Simulation summary

Calculations on Si-for-Ni substitution at the Σ5 (310)[001] symmetric tilt grain boundary in NiAl of CsCl type (substitutional at the most compressed Ni site, one solute per 0.78 nm²) with DFT (r2SCAN) (remark: not checked against measurements) yield a segregation energy from a substitutional site in bulk NiAl (negative if bound) of -0.15 eV.